At the r2SCAN level, Au2TaF3 in P21/m (spin-paired calculation) shows a density of 10.25 g/cm^3, an E_coh per atom of 4.95 eV atom⁻¹ and a Fermi-level density of states of 0.133 per eV per atom.

At the r2SCAN level, SrF2 in P63mc shows a net magnetization of 0.00 μB per atom.

According to r2SCAN, CaRuInGe2 in P21/m has a net magnetization of 0.00 μB per atom.

According to r2SCAN+rVV10, Sn2Se7 in P-31m has a net magnetization of 0.00 μB per atom.

According to r2SCAN+rVV10, Sn2GeAs4 in P1 has a volume per atom of 22.7 Å³/atom.

At the r2SCAN level, Co7Ni in Fm-3m shows a bulk modulus B of 212 GPa.

At the r2SCAN level, Zr6Ta2NbC2N7 in R-3m shows a net magnetization of 0.00 μB per atom.

At the r2SCAN level, La3Nb2Ge2 in Pmmm shows a formation energy of -0.32 eV atom⁻¹.

At the r2SCAN level, ZrTi2Fe in Cmcm shows a density of 5.88 g/cm^3, an E_coh per atom of 4.95 eV atom⁻¹ and a Fermi-level density of states of 0.939 per eV per atom.

According to r2SCAN, LiMnGa2O4(OH)6 in P31m has a density of 2.83 g/cm^3 and an E_coh per atom of 4.09 eV atom⁻¹.

In the lab, Fe2O(PO4) (Pnma) shows a density of 4.18 g/cm³ (single crystal, direct density measurement). At the HSE06 level, beta-Fe2O(PO4) in I41/amd shows a density of 4.13 g/cm^3.

According to r2SCAN, Ca2Ga(CN2)2N in P21/m has a formation energy of -0.89 eV atom⁻¹.